Computed values

| Crystal | Space group | Case | Theory | Remark | Result |
|---|---|---|---|---|---|
| otherwise H-saturated Si(001)(2×1) containing SB steps without rebonding | - | reaction CH3* + H* → CH4(g) (recombinative desorption) at two neighbouring atoms of a step's edge (Si-CH3 and Si-H), surface supercell of 4.73 nm² | HSE06-D3(BJ)//r²SCAN+rVV10 | not checked against measurements; a state with two lone dangling bonds may have a lower, spin-polarized form; its electronic state is in doubt | reaction energy (to the separated products) 1.99 eV; reaction energy (to the adsorbed products, before desorption) 1.81 eV; desorption energy of the gaseous product 0.18 eV |
| first intermediate in silicon nitride wet etching, modeled as aqueous Si-N hydrolysis of the Si(OH)3-NHSiH3 cluster with assistance from H3PO4 | - | 3 further explicit waters, etchant at 1 mol/L, associative path; at this point: adduct | B3LYP-D4/C-PCM | - | Si-N distance (bond to the leaving group) 1.956 Å |
| amorphous In-Ga-Zn oxide (In:Ga:Zn = 3:1:1) | - | In atom (bonded to 7 O; to 5 O without the defect; 3.30 Å from the defect) at interstitial H (charge -1; as a hydroxyl; nearest metals Ga at 2.5 Å, In at 2.7 Å, In at 3.0 Å, In at 3.0 Å and In at 3.3 Å) | r²SCAN | not checked against measurements; a learned potential made the glass; it may ionize in a larger cell; metals trap two of the electrons, and in HSE06 such forms are almost never as stable as charge +1; includes a lasting rearrangement of the glass; without the cell's charged background, about 0.2 eV higher per unit of positive charge; with the core hole its sign may differ | initial-state In 1s binding-energy shift (relative to its element's mean in the defect-free film) 0.28 eV; initial-state In 1s binding-energy shift (relative to the same atom without the defect) -0.07 eV |
| MgO | - | P-on-O substitution, chemical potentials referenced to the elemental phases | rev-vdW-DF2 with HSE06 band edges | not checked against measurements | formation energy with Fermi level in mid gap 10.34 eV; most stable charge with Fermi level in mid gap 0.00 e |
| ZnInGaO4 | R3m | Li on Ga's site, with the pure elements as reservoirs | HSE06 | not checked against measurements | formation energy with Fermi level at valence band top (charge -2) 6.72 eV |
| 180° wall with an (010) wall plane in the polar o-phase (Pca2_1) of ZrO2 | - | with the tetragonal pattern reversed and the polar layers shifted by half a cell, at -1% biaxial strain across the polar axis | r²SCAN+rVV10 | - | mean bond length of Zr (inside a domain) 2.151 Å; mean bond length of Zr (at the wall) 2.152 Å; mean bond length of Zr (at the moving wall's transition state) 2.225 Å |
| H-covered Ge(110) | - | reaction BCl3(g) + H* → BCl2* + HCl(g) (exchange with a surface group; the two bonds swap partners) at a surface Ge atom, 1.36 nm² cell | ωB97M-V//r²SCAN+rVV10 | not checked against measurements | activation barrier (from the adsorbed state) 2.03 eV; transition-state energy (relative to the separated reactants) 1.70 eV; reverse barrier (from the adsorbed products) 1.16 eV; overall barrier (largest rise from any state to a later one, desorption included) 2.03 eV |
| OsSi | Pm-3m, no. 221 | Os self-interstitial | r²SCAN | not checked against measurements; uses lower magnetic states in which it wasn't relaxed | effective formation energy (stoichiometric crystal at 300 °C) 8.95 eV |
| O vacancy close to the interface between Al2O3 and the cation-terminated (001) surface of In0.5Ga0.5As | - | 5.8 Å into the amorphous Al2O3 from interface 2, the lower cation-terminated (001) face of In0.5Ga0.5As against Al2O3, at a site bonded to 3 Al | TASK | one site in one model; a metastable level in HSE06; a nearby site is lower; a lower state of another sort isn't counted; not converged with the cell's size; a lower structure may be missing; the same calculation in HSE06 missed its lab check | transition level above valence band of In0.5Ga0.5As (+2/+1) 0.23 eV |
| shorted MFM stack of RhAl(110)/o-Hf0.5Zr0.5O2(001) (Pca21)/RhAl(110) | - | 8-cation-plane slab with ordered cations, RhAl in the CsCl structure epitaxially strained to the slab, atomically abrupt contacts, no domain walls, zero of polarization at cubic fluorite | PBEsol on r²SCAN+rVV10 geometries | the same calculation in HSE06 missed its lab check | electron barrier (interface that the polarization points away from) 1.37 eV; electron barrier (interface that the polarization points toward) 1.75 eV; hole barrier (interface that the polarization points away from) 2.68 eV; hole barrier (interface that the polarization points toward) 2.31 eV |
| aqueous-phase reaction of HF with Si(SiH3)F2-SiH3 (Si cluster model) that breaks the Si-Si bond | - | 1 M etchant, 6 more waters treated explicitly, associative channel | ωB97M-V/SMD//B3LYP-D4 | this method missed its lab check; in ωB97M-V/SMD it lies below a neighboring minimum, so is no barrier from that side | Gibbs energy of the third transition state relative to the separated reactants (2 H transfers, 25 °C) 54.1 kJ/mol |
| C15 BiAu2 | - | r2SCAN lattice parameters and atomic positions | r²SCAN with spin–orbit coupling + Boltzmann transport with a constant mean free path | not checked against measurements | transverse orbital magnetoresistance Δρ/ρ (averaged over three axes, with field times mean free path at 100 T nm) 1.5 %; transverse orbital magnetoresistance Δρ/ρ (averaged over three axes, with field times mean free path at 1000 T nm) 64 %; longitudinal orbital magnetoresistance Δρ/ρ (averaged over three axes, with field times mean free path at 100 T nm) 0.37 %; longitudinal orbital magnetoresistance Δρ/ρ (averaged over three axes, with field times mean free path at 1000 T nm) 9.6 % |
| Ni-doped tetragonal (P42/nmc) ZrO2 with Ni on 3.12% of cation sites and compensating vacancies on 1.56% of O sites | - | 0 GPa, Zr31NiO63 quasirandom supercell, single configuration | r²SCAN+rVV10 | not checked against measurements | Hill bulk modulus 185 GPa; Hill shear modulus 67 GPa |
| amorphous SiO2 structure of typical density obtained via bond-switching moves | - | one H2O molecule, at the transition state in the bottleneck of one simulation cell, within a ring of 7 Si and 7 O, centered 2.33 Å from the nearest atom of the unperturbed glass, shortest contact H···O 1.80 Å | r²SCAN+rVV10 | the glass is a bond-switching model | harmonic wavenumber of the guest with the glass held still (highest mode) 3820 cm-1; harmonic wavenumber of the guest with the glass held still (2nd highest mode) 3700 cm-1; harmonic wavenumber of the guest with the glass held still (3rd highest mode) 1630 cm-1; harmonic wavenumber of the guest with the glass held still (4th highest mode) 600 cm-1; harmonic wavenumber of the guest with the glass held still (5th highest mode) 410 cm-1; harmonic wavenumber of the guest with the glass held still (6th highest mode) 310 cm-1 |
| 3R-MoS2 | R3m | interstitial Ru | r²SCAN+rVV10 with HSE06 band edges | a lower state may be missing | highest stable charge 2 e |
| wurtzite AlN containing 4.17 at.% chromium relative to total cations | - | 0 GPa, Al46Cr2N48 quasirandom supercell, single configuration | r²SCAN+rVV10 | this method missed its lab check | electromechanical coupling kt² 8.1 % |
| Mo2N | I41/amd, no. 141 | suspended (001)-oriented film, 0.79 nm in thickness,, 12 monolayers | RPBE on rescaled r²SCAN geometries | not checked against measurements | excess energy over the bulk crystal (0 K) 0.266 eV/atom; excess energy per nominal surface area (0 K) 1.39 J/m² |
| Hf0.5Zr0.5O2:Lu (Pca2₁, 6.25% cation-site substitution, 1.56% of O sites vacant for charge balance) | - | (001) film, 0% biaxial strain, Hf15Zr15Lu2O63 SQS cell, single domain, axis 1 = long axis, axis 3 ∥ P (fluorite reference) | LDA | not checked against measurements | piezoelectric constant e33 -1.44 C/m²; piezoelectric constant e31 -0.90 C/m²; piezoelectric constant e32 -1.39 C/m²; piezoelectric constant e15 -0.11 C/m²; piezoelectric constant e24 0.72 C/m² |
| CH3N(C)CHCN(CH)CH3* + O* → CH3N(C)CHCN(C)CH3* + OH* on Co(0001) | - | - | rev-vdW-DF2 | - | C-H distance in the transition state (breaking bond) 1.42 Å; H-O distance in the transition state (forming bond) 1.27 Å; magnitude of the transition state's imaginary frequency (rigid slab) 1552 cm-1; net Bader charge on the adsorbate in the transition state -1.67 e; zero-point correction to the forward barrier -0.13 eV |
| Mo single atom on pristine 1H-phase MoSe2 monolayer, free-standing | - | - | RPBE on r²SCAN+rVV10 geometries | the same calculation in r2SCAN+rVV10 missed its lab check; a lower state that displaces an atom of the sheet isn't counted | binding energy (at its deepest site, against the free atom, positive if bound) 0.83 eV |
| amorphous TiO2 with 4.1 OH per 100 Å² of surface | - | reaction O-H* + Ru(EtCp)2 → O-Ru(EtCp)* + EtCpH (Ru(EtCp)2 = bis(ethylcyclopentadienyl)ruthenium) at a full inhibitor layer of trimethoxy(propyl)silane (bound by Si(nPr)(OMe)3 + H* → SiC5H13O2* + CH4O; 2.0 per nm²), less one molecule per cell,, supercell area of 1.46 nm² | r²SCAN+rVV10 | one patch of a glass that a learned potential made | reacting H-C distance at the transition state 1.39 Å; reacting Ru-O distance at the transition state 2.13 Å; reacting O-H distance at the transition state 1.21 Å; reacting Ru-C distance at the transition state (shortest of 5) 2.21 Å; reacting Ru-C distance at the transition state (longest of 5) 3.02 Å |
| gas-phase reaction Ni(PF3)2 → Ni(PF3) + PF3 | - | - | ωB97M-V//PBE0-D3(BJ) | this method missed its lab check | bond dissociation enthalpy at 298 K 146.0 kJ/mol; Gibbs energy of reaction at 298 K and 1 bar 102 kJ/mol; Gibbs energy of reaction at 500 K and 1 bar 70 kJ/mol; Gibbs energy of reaction at 700 K and 1 bar 38 kJ/mol |
| process W(O)H2(g) + e⁻ → WH2(g) + O⁺(g) + 2e⁻ | - | - | r²SCAN-D4//ωB97X-D3(BJ) | not checked against measurements | thermochemical threshold energy at 0 K 21.35 eV |
| monoclinic HfO2 | P21/c, no. 14 | interstitial Ta atom, total magnetic moment 1 μB for q = +2 and 0 μB for q = +1 | DD-r²SCAN | - | mass-weighted displacement ΔQ between the charge states (+2/+1) 2.53 amu^½ Å; largest displacement of an atom between the charge states (+2/+1) 0.13 Å |
| gaseous MoEtCl3⁻ | - | quartet, anion of: trichloro(ethyl)molybdenum | B2GP-PLYP-D3(BJ)//ωB97X-D3(BJ) | the doublet is spin-contaminated, so the true gap may differ much | electronic energy of the doublet relative to the quartet 0.57 eV |
| O-site vacancy in amorphous quaternary In–Ga–Zn–O, In:Ga:Zn = 4:2:3 | - | realization no. 3 of the 168-atom cell, electron chemical potential at the CBM, atomic reference ½O2 | HSE06 | a learned potential made the glass; not checked against measurements | formation energy at the most stable site (charge 0) 2.34 eV |
| borosilicate glass with four B to 15 Si (modelled as Si30B8O72) | - | reaction Si-O + HF → Si-F + H-O of one molecule with one Si-O bond, at one 1.63 Å bond picked as typical, with the attacked Si bonded to 4 O, and the leaving O to 2 Si at an angle of 126° to the bond | transition-state theory on r²SCAN+rVV10 | not checked against measurements; the glass is a bond-switching model; the highest of 2 saddles; no tunnelling or back reaction | log10 of the prefactor in s⁻¹ (including the zero-point term, 25 °C) 12.7; log10 of the rate constant in s⁻¹ (once the molecule is beside the bond, 400 °C) 2.2; log10 of the rate per bond in s⁻¹ (in equilibrium with the gas at 1 bar, 400 °C) -1.8; log10 of the prefactor in s⁻¹ (including the zero-point term, 400 °C) 12.1; log10 of the rate constant in s⁻¹ (once the molecule is beside the bond, 900 °C) 6.1; log10 of the rate per bond in s⁻¹ (in equilibrium with the gas at 1 bar, 900 °C) 1.3 |
| surface reaction CCHCHCO_ads → CCHCHC_ads + O_ads on single-crystal Rh(211) | - | - | optB88-vdW//rev-vdW-DF2 | the same calculation in rev-vdW-DF2 missed its lab check | activation barrier from the adsorbed reactant 1.05 eV |
| (111) surface of platinum with 25% of its fcc hollows occupied by oxygen in a 2×2 superstructure | - | surface Pt atom (bonded to 9 Pt; 1.3 Å below the surface's top heavy atom; one of 4 alike) | r²SCAN+rVV10 | - | shortest bond length Pt-Pt 2.75 Å; longest bond length Pt-Pt 2.78 Å |
| the Al vacancy on Al-terminated L12 Al3Zr(110) | - | ideal cut, lowest-energy termination | GGA-PBEsol | not checked against measurements | effective formation energy (against the bulk, stoichiometric crystal at 300 °C) 0.41 eV |
| wurtzite ZnO containing 50 at.% magnesium relative to total cations | - | (0001) film, 0% biaxial strain, one Zn24Mg24O48 SQS | r²SCAN | not checked against measurements | electromechanical coupling kt² 14.7 % |
| gaseous SiF3(NHMe)⁻ | - | doublet, anion of: trifluoro(methylamino)silane | ωB97X-D3(BJ) | the ion is at best metastable | highest Hirshfeld spin population on one F atom 0.10; Hirshfeld spin population on the methylamido ligand 0.05 |